Simulation summary

Calculations on a (110) slab of AgSe (about 10 Å thick, with Te for the outermost Se) with DFT (PBEsol) yield a calculated band gap Eg of 0.00 eV.